First-principles data

CuPt-ordered GaAs0.5P0.5 [No. 160] was studied in perturbation theory (r2SCAN), where its ε_inf specified in the AMSET settings equals 10.3.
YCuZnAsP [P3m1] (temperature: 900, bands: hse06, carriers: electrons, doping: 19) was studied in perturbation theory (r2SCAN), where its ε_inf specified in the AMSET settings equals 16.6.
Within perturbation theory (r2SCAN), α-germanium telluride [No. 160] (temperature: 300, bands: hse06, carriers: holes, doping: 19) is found to have an ε_inf specified in the AMSET settings of 36.9.
Within perturbation theory (r2SCAN), calcium polonide (CaPo) [No. 225] (temperature: 300, bands: hse06, carriers: electrons, doping: 19) is found to have an ε_inf specified in the AMSET settings of 6.8.
Within perturbation theory (r2SCAN+U), Sr4Cu2O7 [P21/c] is found to have an ε_inf specified in the AMSET settings of 6.1.
Within perturbation theory (r2SCAN), AgLuMgTe3 [No. 160] (temperature: 600, bands: hse06, carriers: electrons, doping: 19) is found to have an ε_inf specified in the AMSET settings of 7.1.
AuBeCuSiTe4 [No. 82] (temperature: 600, bands: hse06, carriers: electrons, doping: 19) was studied in perturbation theory (r2SCAN), where its ε_inf specified in the AMSET settings equals 11.6.
TlLaSe2 [Fd-3m] (temperature: 600, bands: hse06, carriers: holes, doping: 19) was studied in perturbation theory (r2SCAN), where its ε_inf specified in the AMSET settings equals 7.2.
AlAuTe2 [No. 72] (temperature: 900, bands: hse06, carriers: electrons, doping: 19) was studied in perturbation theory (r2SCAN), where its ε_inf specified in the AMSET settings equals 8.3.
AuCu3O2 [No. 166] (temperature: 900, bands: hse06, carriers: electrons, doping: 19) was studied in perturbation theory (r2SCAN+U), where its ε_inf specified in the AMSET settings equals 7.5.
Au3Cu3Se8Ta2 [No. 160] (temperature: 600, bands: hse06, carriers: holes, doping: 19) was studied in perturbation theory (r2SCAN), where its ε_inf specified in the AMSET settings equals 7.0.
Within perturbation theory (r2SCAN), Sn4SrTe5 [No. 79] (temperature: 600, bands: hse06, carriers: holes, doping: 19) is found to have an ε_inf specified in the AMSET settings of 26.6.
Within perturbation theory (r2SCAN), CdCu2Se2SiTe2 [No. 42] is found to have an ε_inf specified in the AMSET settings of 9.8.
LaAgSe2 [P-421m] was studied in perturbation theory (r2SCAN), where its ε_inf specified in the AMSET settings equals 7.3.
Within perturbation theory (r2SCAN), ordered Hg0.5Zn0.5Te [No. 122] (temperature: 900, bands: hse06, carriers: holes, doping: 19) is found to have an ε_inf specified in the AMSET settings of 10.5.
AuP3Si2 [No. 9] (temperature: 600, bands: hse06, carriers: electrons, doping: 19) was studied in perturbation theory (r2SCAN), where its ε_inf specified in the AMSET settings equals 15.6.